Calculated properties

crystal & symmetry & case & theory & remark & surface energy [J/m2] \\
\hline
orthorhombic TiW$_2$Re(112) surface & Immm & - & PBEsol & - & 3.3 \\
Cu3VTe2Se2 & Cmm2 & (110) surface & r2SCAN & - & 0.5 \\
orthorhombic Ni$_3$Sn(100) surface & Pmmn & without spin polarization & r2SCAN & - & 1.6 \\
In2BiAs & I-42d & (001) surface & r2SCAN+rVV10 & - & 0.6 \\
orthorhombic Tl$_2$Cu$_2$GeTe$_4$(100) surface & Fmm2 & - & r2SCAN & - & 0.2 \\
enargite Cu$_3$AsS$_4$(010) surface & - & - & r2SCAN & - & 0.3 \\
hexagonal MnFeAl(11-23) surface & P6$_3$/mmc & - & r2SCAN & perhaps lowered by a distortion & 1.9 \\
orthorhombic BaBi$_2$Ta$_2$O$_9$(311) surface & Cmc2$_1$ & - & r2SCAN & - & 1.0 \\
tetragonal Sm$_4$Cu$_5$P$_7$(103) surface & I-42m & - & r2SCAN & perhaps lowered by a distortion & 1.0 \\
monoclinic La$_3$RhIr(001) surface & C2/m & - & r2SCAN & - & 0.6 \\
SrMg8Zn4 & I4/mmm & (110) surface & r2SCAN & - & 0.9 \\
triclinic Ag$_4$Hg$_3$Sn$_2$Se$_9$(011) surface & P1 & - & r2SCAN+rVV10 & perhaps lowered by a distortion & 0.4 \\
Li8Nb2O9 & P-1 & (010) surface & r2SCAN & - & 1.0 \\
tetragonal Na$_2$CaSnS$_4$(112) surface & I-4 & - & r2SCAN & - & 0.5 \\
Mn3Pd5 & Cmmm & (001) surface & r2SCAN & - & 1.7 \\
tetragonal AgVN$_2$(101) surface & I-42d & - & r2SCAN & may be polar & 1.6 \\
spinel CdAl$_2$O$_4$(100) surface & Fd-3m & - & r2SCAN & may be polar & 1.8 \\
hexagonal ZrNbNi$_6$(20-21) surface & P-6m2 & without spin polarization & r2SCAN & - & 2.4 \\
monoclinic Rh$_{16}$Pt$_7$Cu(11-1) surface & Cm & - & r2SCAN & - & 2.5 \\
Rh3AsSe7 & R3 & (10-11) surface & r2SCAN+rVV10 & - & 1.0 \\
monoclinic La$_2$NiPtO$_6$(010) surface & P2$_1$/c & - & r2SCAN & - & 1.5 \\
monoclinic ScNi$_3$Zn$_9$(001) surface & C2/m & without spin polarization & r2SCAN & - & 1.3 \\
tetragonal Mn$_2$Si(102) surface & I4/mmm & - & r2SCAN & - & 1.6 \\
FeB-type YPt(100) surface & - & - & r2SCAN & - & 1.4 \\
orthorhombic CaSmGa(201) surface & Pnma & - & r2SCAN & - & 0.9 \\
cubic Y$_3$GaC(110) surface & Pm-3m & - & r2SCAN & - & 1.3 \\
Cu2ZnGeTeS3 & Cm & (001) surface & r2SCAN+rVV10 & may be polar & 1.0 \\
orthorhombic Sr$_2$Sc$_2$O$_5$(110) surface & Ima2 & - & r2SCAN+rVV10 & - & 1.5 \\
scheelite-type CaCrO$_4$(114) surface & - & without spin polarization & r2SCAN & - & 0.6 \\
InP3 & R-3m & (20-25) surface & RPBE & - & 0.2 \\
cubic Ag$_3$SbO$_4$(100) surface & P-43n & - & r2SCAN & - & 0.4 \\
rhombohedral ZnSnF$_6$(01-12) surface & R-3 & - & r2SCAN & - & 0.4 \\